{"formula": "quartz (SiO2)", "sg": "P3221, No. 154", "case": "nearest-neighbor As_Si–H_i pair, charge 0, C1 symmetry, local vibrational mode: the 2nd highest of 4, in a phonon gap", "xc": "RPBE at r2SCAN's lattice", "remark": "its lab check passed, but had no case like this", "mode frequency (harmonic) [1/cm]": 1001}